First-principles data

| Formula | Space group | System | Method | Remark | Result |
|---|---|---|---|---|---|
| K2MnH5 | P4/mmm, #123 | - | r²SCAN | not the ground state; doubtful: it relaxed to a cell whose proportions differ from the given one's by over 8% | formation energy -0.21 eV/atom |
| C4 Ge1 Si3 Sn2 | R3m | under 1.5 GPa pressure | r2SCAN+SOC | - | cell volume per atom 14.3 Å³/atom |
| In$_{2}$PbCl$_{6}$ (indium lead chloride) | R3 | - | HSE | - | calculated min. direct gap 3.974 eV; orientationally averaged effective hole mass (harmonic average) 2.219 m₀ |
| RbBa$_{2}$AgBr$_{6}$ (rubidium barium silver bromide) | R3 | - | r²SCAN | - | softest optical mode frequency at q = 0 (negative if unstable) 33.97 1/cm; ⟨ε$_{∞}$⟩ 2.896; directionally averaged long-wavelength refractive index 1.702; refractive index difference n$_{e}$ − n$_{o}$ -0.013 |
| BaLaPd$_{2}$P$_{2}$ (barium lanthanum palladium phosphide) | P$\bar{3}$m1 | - | r²SCAN | - | lattice parameter along the a axis 4.246 Å; unit cell dimension c 8.750 Å; ρ 6.697 g/cm³; average nearest-neighbor distance 2.724 Å |
| Al2 As2 In1 P1 | I$\bar{4}$m2 | - | LDA | - | compression modulus 75 GPa |
| Fe$_{6}$AlGaGe$_{4}$ (iron aluminum gallium germanide) | Immm | - | HSE | - | formation energy -0.02 eV/atom |
| Rb$_{2}$MgCdAs$_{2}$ (rubidium magnesium cadmium arsenide) | P$\bar{4}$m2 | - | r²SCAN | - | lattice parameter along the a axis 4.605 Å; unit cell dimension c 8.226 Å; ρ 4.354 g/cm³; average nearest-neighbor distance 3.025 Å |
| Zr$_{6}$PtZn intermetallic | Pm$\bar{3}$ | - | r²SCAN | - | DOS near E$_{F}$ (about ±0.2 eV) 1.194 states/eV per atom |
| Ge2 Si2 Ta1 Ti1 | C2/m | - | r²SCAN | - | ρ 7.811 g/cm³; average nearest-neighbor distance 2.696 Å; lattice parameter along the a axis 8.909 Å; b-axis length 3.320 Å; unit cell dimension c 6.643 Å; β (conventional cell) 111.4 degrees |
| Hg5 Se1 Te4 | I$\bar{4}$ | - | GGA-PBEsol | - | compression modulus 44 GPa |
| W$_{2}$Ru$_{3}$Ir$_{3}$ intermetallic | P$\bar{6}$m2 | - | r²SCAN | - | ρ$_{ph}$(300 K) in the ab plane 10.84 μΩ·cm; 300 K lattice-scattering resistivity along c 10.78 μΩ·cm; electron-phonon coupling constant λ 0.245; conduction-electron mean free path at 300 K 14.78 nm |